ordered Sn0.25Ge0.5Si0.25 (I2_12_12_1, orthorhombic)
functional: DFT-PBEsol
average bond length from Sn to its 4 closest atoms: 2.613 Å

PbSn3Ge4Si4 (Cm, monoclinic)
functional: DFT-r2SCAN
average bond length from Sn to its 4 closest atoms: 2.670 Å
average bond length from Pb to its 4 closest atoms: 2.691 Å

GeHf4SnN8 (Pm, monoclinic)
functional: DFT-PBE
average bond length from Sn to its 4 closest atoms: 2.063 Å
average bond length from Hf to its 4 closest atoms: 2.075 Å

SnGeSi2O8 (C2)
functional: DFT-PBEsol
average bond length from Sn to its 4 closest atoms: 1.943 Å
average bond length from Ge to its 4 closest atoms: 1.744 Å

Mg2GeSnN4 (Pc, monoclinic)
functional: DFT-PBE
average bond length from Sn to its 4 closest atoms: 2.086 Å

Ge2SnSiO8 (P1)
functional: DFT-PBEsol
average bond length from Sn to its 4 closest atoms: 1.940 Å

SiSn (Cm)
functional: DFT-PBEsol
average bond length from Sn to its 4 closest atoms: 2.666 Å

Sn3Ge8Si3 (Cm, monoclinic)
functional: DFT-PBE
average bond length from Sn to its 4 closest atoms: 2.702 Å